Calculated properties

crystal  symmetry  case  functional  remark  result
gallium zinc oxide (amorphous, 1 Ga per 1 Zn)  -  O atom (bonded to 2 Ga and 1 Zn; 3.15 Å from the defect) at an O vacancy (charge 0; the missing O was bonded to 2 Ga and 1 Zn; nearest metals Ga at 1.5 Å, Ga at 1.7 Å, Zn at 2.5 Å, Ga at 3.5 Å and Ga at 3.8 Å)  r²SCAN  such values missed their lab check; a learned potential made the glass  C_Q (e²qQ/h) of ¹⁷O 6.29 MHz; quadrupolar asymmetry parameter ηQ 0.35
YAG (YAG)  Ia-3d, No. 230  Sr(Y)  DD-RSH-CAM  a charge may not be stable; this method missed its lab check on levels  emission linewidth at 300 K for electron capture by the 0 charge state 0.80 eV
beta-Ga2O3  C2/m  Ca on Ga's site next to F on O's site, charge +1, spin 1/2, on the O site with 3 Ga at a mean 1.91 Å and the Ga site with 6 O at a mean 2.00 Å, about C1 symmetry, nucleus: F with 2 Ga at 1.90 to 2.18 Å and 1 Ca at 2.24 Å, part of the defect, 3.58 Å from the atom with the most spin  r2SCAN on HSE06 geometries  -  net unpaired spin inside the atomic Voronoi polyhedron 0.000 electrons
Ni3Al (trinickel aluminide)  Pm-3m, No. 221  migration of the He interstitial, highest saddle point along the three-dimensional migration path, He adjacent to 1 Ni and 1 Al  r²SCAN  run without spin, though r2SCAN would give the crystal moments  lower local-mode energy ħω_⊥ of helium transverse to the path (frozen host) 45 meV; ħω of He (stiffer of two modes perpendicular to the path, fixed host) 91 meV
layered hexagonal (held flat) AlN with Zr on 6.25% of the cation sites and compensating vacancies on 2.08% of the cation sites  -  clamped to the wurtzite phase's (0001) plane at +2% biaxial strain, one quasi-random Al44Zr3N48 cell  LDA  not checked against measurements  energy referenced to the wurtzite film 166.4 meV per formula unit
clean Rh(111)  -  band of the rock of CH3 bonded to Si (the higher in wavenumber of 2 such; 3 modes per cell) at the reacting site after the step SiMe3(NMe2) → SiMe3* + NMe2*, 1.0 nm² surface cell  r2SCAN+rVV10  such values missed their lab check in r2SCAN+rVV10; the product may have lower forms  intensity-weighted band centre (harmonic) 815 cm⁻¹; harmonic vibrational frequency upon H-to-D isotopic substitution 670 cm⁻¹
α-quartz SiO2(10-10) with 7.6 vicinal silanols per nm²  -  etch step (*O)2SiF2 + HF(g) + NH3(g) → (*O)SiF3 + *OH + NH3(g) (HF breaking the Si-O back bond, with NH3 as the proton's relay; once the site has reacted with 1 HF), cell area 1.31 nm²  transition-state theory on HSE06-D3(BJ)//r2SCAN+rVV10 with a CCSD(T) cluster correction  r2SCAN+rVV10 missed its lab check on barriers; a lower path may exist; a proton is already shared or passed in the adsorbed state; the products lie above the transition state  decadic logarithm of the barrier-crossing rate constant in s⁻¹ from the adsorbed state at 25 °C -4.5; decadic logarithm of the barrier-crossing rate constant in s⁻¹ from the adsorbed state at 250 °C 3.1; decadic logarithm of the barrier-crossing rate constant in s⁻¹ from the adsorbed state at 600 °C 7.2
interfacial Si dangling bond (O₂Si back-bonds) at the Si(111)/SiO2 interface  -  1.4 Å into the amorphous SiO2 from interface 1, total charge 0, reaction: Si• + H2O → Si-OH + H  r2SCAN + harmonic transition-state theory  one path at one site in one model; the bonds that change differ from those named; the released atom ends up bonded, not free; an end point may not be fully relaxed; only one step of a longer route, starting from an intermediate; only H's modes are counted; no tunnelling; not checked against measurements  reverse H/D kinetic isotope effect at 125 °C 2.8; reverse H/D kinetic isotope effect at 400 °C 1.9
ScBr3* decomposition to ScBr2* + Br* over Al/Sc-terminated Al3Sc(111) with 10.3 atoms/nm² of predeposited scandium  -  supercell area of 1.16 nm²  harmonic transition-state theory on r2SCAN+rVV10//rev-vdW-DF2  the same calculation in rev-vdW-DF2 missed its lab check on clean surfaces' barriers; may be too fast, as any rise to the separated fragments isn't counted  log10 of the reaction probability per incident gas molecule at 300 °C 0.0
CCHNH on Co/Si-terminated CoSi2(110)  -  -  rev-vdW-DF2  -  N–H bond length in the adsorbate 1.03 Å
indium gallium oxide (amorphous, 2 In per 1 Ga)  -  In atom (bonded to 6 O at 2.05 to 2.32 Å), undefected host, quenched structure no. 5  r2SCAN with semicore states  such values missed their lab check, which had only other elements; a learned potential made the glass  C_Q(¹¹⁵In) -277 MHz
a Si dangling bond (backed by three O) near the interface of SiO2 on Si0.75Ge0.25(110) strained to Si  -  4.3 Å into the amorphous SiO2 from interface 2, total charge 0, reaction: Si• + H2S → Si-SH + H  LC-ωPBE  one path at one site in one model; the bonds that change differ from those named; only one step of a longer route, starting from an intermediate; not checked against measurements  energy of the transition state with respect to the neutral dangling bond plus free H2S 1.09 eV; formation energy of the final state from the neutral dangling bond and gas-phase H2S 0.42 eV
ZnInGaO4  R3m  B on In's site, ordered model, neutral, B relaxed off the site, like an interstitial beside a vacancy, 1e20 defects/cm³  HSE06 (partly with r2SCAN force constants) + T-matrix and Boltzmann transport  the same calculation in r2SCAN missed its lab check; the real, disordered material conducts heat much less well  mean phonon scattering rate at 1.5 THz due solely to defect-induced IFC changes 15 ns⁻¹
splitting of surface-bound Al(CH3)2Cl into surface-bound Al(CH3)2 and Cl on the Al/Ni-terminated (110) face of NiAl already carrying 7.5 CH3 adsorbates per square nanometer  -  supercell area of 0.94 nm²  RPBE//rev-vdW-DF2  the layer has a lower arrangement that the search missed; the barrier may be far too high, as the path may not begin at the reactant's lowest pose; the layer rearranges into a higher form than its reference, and a lower one may exist; any barrier to entering the layer is left out  Ea,app (from the gas-phase reactant) 1.92 eV
gallium zinc oxide (amorphous, 5 Ga per 1 Zn)  -  12 O atoms (those within 4 Å of the defect) at interstitial H (charge -1; as H on metal; nearest metals Ga at 1.5 Å, Zn at 2.2 Å, Ga at 2.7 Å, Ga at 3.0 Å and Ga at 3.3 Å)  r²SCAN  not checked against measurements; a learned potential made the glass; usually not the lowest form at this charge; includes a lasting rearrangement of the glass; without the cell's charged background, about 0.2 eV higher per unit of positive charge  average O 1s XPS binding-energy shift (initial-state approximation, referenced to the same atoms without the defect) -0.01 eV
otherwise H-covered Si(110)  -  band of the antisymmetric B-H stretch of BH2 bonded to Ge (one mode per cell) at the reacting site after the step BH3(g) → BH2* + H* (at two bonded surface atoms (bare Ge and bare Ge)), 1.3 nm² cell  r2SCAN+rVV10  the product may have lower forms  harmonic vibrational wavenumber ν̃ 2682 cm⁻¹; 0→1 transition wavenumber (Morse oscillator estimate) 2583 cm⁻¹; harmonic vibrational frequency upon H-to-D isotopic substitution 2007 cm⁻¹
free-standing ZrO2 slab (parent phase: monoclinic P21/c, orientation: (111), cation layers: 6)  -  bare, doped with 2 N for O and 1 O vacancy per 49 Å² cell, dopants in the middle layers  r2SCAN on r2SCAN+rVV10 geometries  not checked against measurements  ΔE_sol (reactant NH3, product H2O) 3.183 eV per N; magnitude of the doping-induced change in the vacuum-level step 0.01 eV
P  Cmce  black-phosphorus-type structure, axes a < c < b, in shear on (010) along [101], other stresses relaxed  r2SCAN+rVV10  -  τ_true at shear strain γ = 15.8% 0.68 GPa; τ_true at shear strain γ = 17.5% 0.62 GPa
interstitial H in amorphous Ga-Sn-Zn oxide (Ga:Sn:Zn = 1:2:4)  -  mean over sites  HSE06 (relaxed in HSE06) + transition-state theory with r2SCAN prefactors  a learned potential made the glass; not checked against measurements  log10 of the intersite proton jump rate in Hz at 100 °C, lowest-barrier hop between O sites, charge state +1 4.2; log10 of the intersite proton jump rate in Hz at 250 °C, lowest-barrier hop between O sites, charge state +1 6.8; log10 of the intersite proton jump rate in Hz at 400 °C, lowest-barrier hop between O sites, charge state +1 8.2
dissociation of adsorbed MoO2Br2 into adsorbed MoO2Br and Br on Br-precovered Mo(321) (6.3 Br atoms per nm²)  -  supercell area of 1.11 nm²  RPBE//rev-vdW-DF2  the saddle has no imaginary mode on a rigid slab; the layer rearranges into a higher form than its reference, and a lower one may exist  Ea,app (from the gas-phase reactant) -0.41 eV
aqueous cleavage of the In-O bond of In(OH)2(H2O)-OSn(OH)3 (a cluster model of an oxide of In, Ga, Zn or Sn, such as IGZO or ITO) by F⁻  -  plus 3 explicit H2O, etchant conc. 1 M, route beginning with attachment of the incoming group to the metal  LC-ωPBE-D3(BJ)/SMD//B3LYP-D4  this method missed its lab check; the metal has fewer neighbors than in many solids, so may react far more easily than its film; the metal may hold too few waters; ωB97M-V's barriers on metals are below measured ones; forms with a further bridge, which can be much lower, were left out  Gibbs free energy barrier at 25 °C (largest rise from the reactants or any preceding minimum) 39.3 kJ/mol; log10 of the per-bond transition state theory rate in s⁻¹ at 25 °C in 1 M etchant 5.9
solid Fe(C10H16NO)(C5H5) (C10H16NO has SMILES CC([c-]1ccc(CO)c1)N(C)C)  -  molecular lattice, space group P212121, primitive-cell Z = 4  r2SCAN-D4//rev-vdW-DF2  the same calculation in rev-vdW-DF2 missed its lab check on differences between like compounds  energy of sublimation in the static-lattice approximation 130.3 kJ/mol; ΔH_sub(298 K) estimated as ΔE_static − 2RT 125.3 kJ/mol; D4 vdW part of the vibrationless sublimation energy 66.7 kJ/mol
the reaction Ta(CH3)3Cl2* → Ta(CH2)(CH3)2Cl2* + H* on Si-terminated TaSi2(10-12) precovered with 17.7 Ta per nm²  -  1.53 nm² cell  harmonic transition-state theory on r2SCAN+rVV10//rev-vdW-DF2  the same calculation in rev-vdW-DF2 missed its lab check on clean surfaces' barriers; the surface itself rearranges; it may split as it lands; the layer has a lower arrangement that the search missed; may be too fast, as any rise to the separated fragments isn't counted  log10 of the forward rate constant in s⁻¹ at 200 °C 8.1; log10 of the forward rate constant in s⁻¹ at 300 °C 9.2; log10 of the forward rate constant in s⁻¹ at 400 °C 10.0
SiH3Cl* → SiH2Cl* + H* on O-precovered, Si-terminated tetragonal WSi2(112) (12.9 O/nm²)  -  supercell area of 1.24 nm²  rev-vdW-DF2  this method missed its lab check on clean surfaces' barriers; the surface itself rearranges; it may split as it lands; may include a further rebuilding of the surface  transition-state energy relative to the adsorbed reactant 1.24 eV